Simulation summary

SrPdSn2Si [I4mm] by r²SCAN -> permittivity at 633 nm (ε1) 7.1, permittivity at 633 nm (ε2) 19
melilite-type Sr₂CuSi₂O₇ by r²SCAN -> mean Bader charge (Sr) 1.68 e, mean Bader charge (Cu) 1.22 e, mean Bader charge (Si) 3.30 e, mean Bader charge (O) -1.60 e